{"formula": "Mo₅Cr₃N₈", "sg": "Pmm2", "case": "neutral molybdenum vacancy (site 3 of 4), cell size N_atoms = 32", "xc": "DFT (r2SCAN)", "density of states within about 0.4 eV of the Fermi level [states/eV per atom]": 0.476}
{"formula": "MoCoSi", "sg": "Pnma", "xc": "TM", "density of states within about 0.4 eV of the Fermi level [states/eV per atom]": 0.814}
{"formula": "Ir₂CuO₆", "sg": "P4₂/mnm", "xc": "SOGGA", "density of states within about 0.4 eV of the Fermi level [states/eV per atom]": 0.673}
{"formula": "Ti₄GaGe₇", "sg": "C2", "case": "substitutional aluminum impurity at the germanium site (site 1 of 5), 1 of 28 replaced", "xc": "DFT (LDA)", "density of states within about 0.4 eV of the Fermi level [states/eV per atom]": 0.319}
{"formula": "SrAu2Ga2", "sg": "P4/nmm", "case": "neutral Ga vacancy (5-fold site), 30-atom cell", "xc": "hybrid DFT (HSE06)", "density of states within about 0.4 eV of the Fermi level [states/eV per atom]": 0.373}
{"formula": "Fe₂Pd₆Au", "sg": "Fmmm", "case": "neutral palladium-on-iron antisite, cell size N_atoms = 27", "xc": "DFT (PBEsol)", "density of states within about 0.4 eV of the Fermi level [states/eV per atom]": 0.865, "spin polarisation near the Fermi level [%]": -36.27, "largest spin moment on one atom [μB]": 3.266}
{"formula": "V₇Pt", "sg": "I4/mmm", "case": "substitutional tungsten impurity at the vanadium site (next to 4 Pt and 10 V), 1 of 28 replaced", "xc": "r2SCAN+SOC", "density of states within about 0.4 eV of the Fermi level [states/eV per atom]": 0.828}
{"formula": "Ti₂Pd₃Ag", "sg": "P4/mmm", "case": "neutral helium interstitial, cell size N_atoms = 24", "xc": "DFT (r2SCAN)", "density of states within about 0.4 eV of the Fermi level [states/eV per atom]": 0.885}
{"formula": "ScCuB", "sg": "Cmcm", "case": "neutral B vacancy, 30-atom cell", "xc": "MS-B86bl", "density of states within about 0.4 eV of the Fermi level [states/eV per atom]": 0.389}
{"formula": "caesium ozonide (CsO₃)", "sg": "P2₁/c", "xc": "DFT (r2SCAN)", "density of states within about 0.4 eV of the Fermi level [states/eV per atom]": 0.661}
{"formula": "Ti₄Mo₂Si₅", "sg": "C2/c", "case": "substitutional germanium impurity at the silicon site (next to 4 Mo, 3 Si and 3 Ti), 1 of 20 replaced", "xc": "r2SCAN+SOC", "density of states within about 0.4 eV of the Fermi level [states/eV per atom]": 0.455}
{"formula": "W₄CoCuAl₁₀", "sg": "Pmmm", "case": "substitutional germanium impurity at the aluminum site (next to 6 Al, 1 Co, 1 Cu and 4 W), dopant: Ge, 10%", "xc": "HSEsol", "density of states within about 0.4 eV of the Fermi level [states/eV per atom]": 0.199, "spin polarisation near the Fermi level [%]": -9.28, "net spin moment of the cell [μB]": 1.896, "largest spin moment on one atom [μB]": 1.870}
{"formula": "Ir8Pt", "sg": "I4/mmm", "case": "neutral O interstitial, 27-atom cell", "xc": "SG4", "density of states within about 0.4 eV of the Fermi level [states/eV per atom]": 1.001}
{"formula": "Y₃ScO", "sg": "Pm3̄m", "case": "neutral yttrium vacancy, cell size N_atoms = 35", "xc": "DFT (PBEsol)", "density of states within about 0.4 eV of the Fermi level [states/eV per atom]": 1.163}
{"formula": "La2Pd3IrSn4", "sg": "P-4m2", "xc": "DFT (PBEsol)", "density of states within about 0.4 eV of the Fermi level [states/eV per atom]": 0.594}
{"formula": "CrZrCN", "sg": "R3m", "case": "substitutional hafnium impurity at the zirconium site, dopant: Hf, 25%", "xc": "SCAN", "remark": "not the ground state", "density of states within about 0.4 eV of the Fermi level [states/eV per atom]": 0.226, "spin polarisation near the Fermi level [%]": 52.64, "net spin moment of the cell [μB]": 11.06, "largest spin moment on one atom [μB]": 2.749}
{"formula": "Hf5CuPb3", "sg": "P63/mcm", "xc": "optB88-vdW", "density of states within about 0.4 eV of the Fermi level [states/eV per atom]": 0.731}
{"formula": "Ti₁₀Ga₃As₃", "sg": "P6̄2m", "case": "neutral titanium vacancy (next to 3 As, 3 Ga and 2 Ti), cell size N_atoms = 48", "xc": "HSE12", "density of states within about 0.4 eV of the Fermi level [states/eV per atom]": 0.400}
{"formula": "LaScAl2", "sg": "Fm-3m", "case": "neutral La vacancy, 32-atom cell", "xc": "DFT (r2SCAN)", "density of states within about 0.4 eV of the Fermi level [states/eV per atom]": 0.602}
{"formula": "4Hc-tantalum(IV) selenide", "case": "substitutional scandium impurity at the tantalum site (site 1 of 2), 1 of 12 replaced", "xc": "rVV10", "density of states within about 0.4 eV of the Fermi level [states/eV per atom]": 0.659}
{"formula": "IrSn2", "sg": "Fm-3m", "case": "Bi substituting for Sn, 1 in 16", "xc": "DFT (r2SCAN)", "density of states within about 0.4 eV of the Fermi level [states/eV per atom]": 0.409}
{"formula": "CaScPt₂Al", "sg": "I4̄m2", "case": "neutral aluminum-on-scandium antisite, cell size N_atoms = 25", "xc": "DFT (r2SCAN)", "density of states within about 0.4 eV of the Fermi level [states/eV per atom]": 0.499}
{"formula": "Sc₆MnAs₂", "sg": "P6̄2m", "case": "neutral oxygen interstitial, cell size N_atoms = 27", "xc": "DFT (r2SCAN)", "density of states within about 0.4 eV of the Fermi level [states/eV per atom]": 0.714}
{"formula": "WVS₃Se", "sg": "P3m1", "case": "neutral interstitial selenium, cell size N_atoms = 36", "xc": "DFT (r2SCAN)", "density of states within about 0.4 eV of the Fermi level [states/eV per atom]": 0.225, "spin polarisation near the Fermi level [%]": -37.34, "net spin moment of the cell [μB]": 5.477, "largest spin moment on one atom [μB]": 0.882}